monoclinic PtZrS2Se2 (Pm, monoclinic), sheet, 4 layers by PBE (remark: doubtful) → CBM depth below vacuum 4.88 eV
monoclinic BiPb2Hf2Sr2 (Cc, monoclinic) by PBE → avg. distance from Bi to its 6 NNs 3.195 angstrom